Computed values

Task: estimate the r²SCAN ΔSCF on r²SCAN+rVV10 geometries result for a surface Al atom (bonded to 5 O; 2.4 Å below the adsorbate-free surface's top heavy atom) beside intact adsorbed AlCl3 on bare a-Al2O3 surface (adsorption density 0.90 nm⁻²) (remark: its lab check passed, but had no case like this; one small patch, and a learned potential made the glass; partly dissociated, with a bond stretched by over 18%; a bond of the surface opens).
Answer: core-level Al 2p3/2 binding-energy shift (relative to the substrate's own line) 0.46 eV, initial-state part of the Al 2p3/2 shift (relative to the substrate's own line) 0.37 eV and final-state (screening) part of the Al 2p3/2 shift (relative to the substrate's own line) 0.09 eV